NdMnGeH (space group P4/nmm), (001) face, terminated by a half layer of H over Nd by r²SCAN -> tensile surface stress τ averaged over in-plane directions 1.2 N/m
ZrO2 (space group Pca21), Fe_{i} defect by r2SCAN with HSE06 band edges (remark: further charges may be stable) -> trap level Et − Ev (3+/4+) 1.15 eV, trap depth Ec − Et (3+/4+) 4.35 eV, trap level Et − Ev (2+/3+) 2.14 eV, trap depth Ec − Et (2+/3+) 3.35 eV, trap level Et − Ev (+/2+) 2.87 eV, trap depth Ec − Et (+/2+) 2.62 eV
Mg2GeSiN4 (space group Pmn21), Li_{Mg} defect by HSE (remark: further charges may be stable) -> trap level Et − Ev (-/0) 0.90 eV, trap depth Ec − Et (-/0) 3.07 eV
La2MgGa7 (space group P-4m2), (100) face, terminated by LaGa4 over LaMgGa3 and, on the other side, terminated by LaMgGa3 over LaGa4 by r²SCAN -> average surface formation energy 0.81 J/m², mean direction-averaged surface stress (tensile positive) 1.7 N/m